Simulation summary

Compound & Symmetry & Functional & Bulk modulus K [GPa] \\
\hline
CdGaSbTe & R3m & DFT-r2SCAN & 45 \\